Calculated properties

a-SiO₂ with an OH site density of 4.1 sites/nm², reaction O-H* + CCTBA → O-Co2(CO)6(C6H10·H)* (CCTBA = dicobalt hexacarbonyl tert-butylacetylene) at a full inhibitor layer of (dimethylamino)trimethylsilane (bound by SiMe3(NMe2) + H* → SiC3H9* + C2H7N; 2.8 per nm²), lateral cell area 1.45 nm², under 10 Pa of gas by transition-state theory on r2SCAN+rVV10 (remark: not checked against measurements; a structure isn't fully relaxed; from a constrained structure, not a true saddle; one patch of a glass that a learned potential made; other bonds change too; the final products' energy is unknown; the slab has a lower form; with estimated vibrations) => log10 of the net rate per site in s⁻¹, ignoring competing reactions (150 °C) -47.1, log10 of the net rate per site in s⁻¹, ignoring competing reactions (250 °C) -38.7, log10 of the net rate per site in s⁻¹, ignoring competing reactions (350 °C) -33.0
bare W(110), reaction C2F3O* + H2 → C2HF3O + H* at a full inhibitor layer of CF3COOH (bound by CF3COOH → C2OF3* + O* + ½ H2; 3.4 per nm²), 1.48 nm² cell, gas at 10 Pa by transition-state theory on r2SCAN+rVV10 (remark: this method missed its lab check on layers' densities and losses; the loss may only thin the layer) => log10 of the net rate per site in s⁻¹, ignoring competing reactions (150 °C) -18.7, log10 of the net rate per site in s⁻¹, ignoring competing reactions (250 °C) -11.5, log10 of the net rate per site in s⁻¹, ignoring competing reactions (350 °C) -7.1, log10 of the net rate per site in s⁻¹, ignoring competing reactions (450 °C) -4.9
hydroxylated wurtzite ZnO(0001) (5.6 bridging OH/nm²), reaction RuCp2 → Ru(C5H5)* + C5H5* (RuCp2 = bis(cyclopentadienyl)ruthenium), lateral cell area 1.08 nm², under 10 Pa of gas by transition-state theory on rev-vdW-DF2//r2SCAN+rVV10 (remark: this method missed its lab check on sticking probabilities; crowded by its periodic images; from a constrained structure, not a true saddle; the polar slab has an unscreened field; the product can fall back, so it assumes a further step that takes 1 s; with estimated vibrations) => log10 of the net rate per site in s⁻¹, ignoring competing reactions (150 °C) -23.5, log10 of the net rate per site in s⁻¹, ignoring competing reactions (250 °C) -21.6, log10 of the net rate per site in s⁻¹, ignoring competing reactions (350 °C) -20.3, log10 of the net rate per site in s⁻¹, ignoring competing reactions (450 °C) -19.4
hexagonal La₂O₃(0001) surface with a hydroxyl density of 10.0 OH/nm², reaction [C6H6N]* + MoCl5 → Cl* + [C6H6N]MoCl4 at a full inhibitor layer of aniline (bound by aniline + OH* → C6H6N* + H2O; 3.3 per nm²), less one molecule per cell,, lateral cell area 1.20 nm², under 10 Pa of gas by transition-state theory on optB88-vdW//r2SCAN+rVV10 (remark: not checked against measurements; in the adsorbed product the ligand only bridges to the surface; the adsorbed precursor is ionized, so this holds only at about one per cell; the slab has a lower form; the surface has many forms, and lower ones may exist; with estimated vibrations) => log10 of the net rate per site in s⁻¹, ignoring competing reactions (250 °C) 4.1, log10 of the net rate per site in s⁻¹, ignoring competing reactions (400 °C) 4.1, log10 of the net rate per site in s⁻¹, ignoring competing reactions (550 °C) 4.0
a-HfO₂ with an OH site density of 6.7 sites/nm², reaction Hf(NEtMe)4 → HfC12H32N4(H)* (in which the surface's O-H bond parts, with what it took from the surface in brackets; Hf(NEtMe)4 = tetrakis(ethylmethylamido)hafnium) at a full inhibitor layer of ethanol (bound by EtOH + OH* → C2H5O* + H2O; 5.9 per nm²), less one molecule per cell,, lateral cell area 1.19 nm², under 10 Pa of gas by transition-state theory on ωB97M-V//r2SCAN+rVV10 (remark: not checked against measurements; a product has no bond to the surface, and might desorb; an unconfirmed saddle; crowded by its periodic images; one patch of a glass that a learned potential made; the product can fall back, so it assumes a further step that takes 1 s; with estimated vibrations) => log10 of the net rate per site in s⁻¹, ignoring competing reactions (150 °C) -13.6, log10 of the net rate per site in s⁻¹, ignoring competing reactions (250 °C) -14.5, log10 of the net rate per site in s⁻¹, ignoring competing reactions (350 °C) -15.2
TiN(111), with a full layer of O in the places of the next N, and H on one O in three, reaction C5H13O2Si* + H2O → C5H14O3Si + H* at a full inhibitor layer of trimethoxy(propyl)silane (bound by Si(nPr)(OMe)3 + H* → SiC5H13O2* + CH4O; 1.8 per nm²), 1.62 nm² cell, gas at 10 Pa by transition-state theory on rev-vdW-DF2//r2SCAN+rVV10 (remark: r2SCAN+rVV10 missed its lab check on layers' densities and losses; other bonds change too; with estimated vibrations) => log10 of the net rate per site in s⁻¹, ignoring competing reactions (150 °C) -22.0, log10 of the net rate per site in s⁻¹, ignoring competing reactions (250 °C) -17.7, log10 of the net rate per site in s⁻¹, ignoring competing reactions (350 °C) -14.7, log10 of the net rate per site in s⁻¹, ignoring competing reactions (450 °C) -12.5
bare Ru(0001) surface, reaction Ru(acac)3 → Ru(acac)2* + acac* (Ru(acac)3 = tris(acetylacetonato)ruthenium) at a full inhibitor layer of aniline (bound by aniline → C6H6N* + ½ H2; 1.9 per nm²), lateral cell area 1.57 nm², under 10 Pa of gas by transition-state theory on rev-vdW-DF2//r2SCAN+rVV10 (remark: not checked against measurements; an unconfirmed saddle; its electronic state is in doubt; the product can fall back, so it assumes a further step that takes 1 s; with estimated vibrations) => log10 of the net rate per site in s⁻¹, ignoring competing reactions (150 °C) -18.9, log10 of the net rate per site in s⁻¹, ignoring competing reactions (250 °C) -18.9, log10 of the net rate per site in s⁻¹, ignoring competing reactions (350 °C) -18.8
native oxide of Co metal (wurtzite CoO(0001) model, 5.7 bridging OH groups per nm²), reaction HfCl4 → HfCl3* + Cl* at a full inhibitor layer of 3-hexyne (bound by hexyne + H* → C6H11*; 2.8 per nm²), less one molecule per cell,, lateral cell area 1.40 nm², under 10 Pa of gas by transition-state theory on r2SCAN+rVV10 (remark: not checked against measurements; the product can fall back, so it assumes a further step that takes 1 s; with estimated vibrations) => log10 of the net rate per site in s⁻¹, ignoring competing reactions (150 °C) -0.7, log10 of the net rate per site in s⁻¹, ignoring competing reactions (250 °C) -0.3, log10 of the net rate per site in s⁻¹, ignoring competing reactions (350 °C) -0.1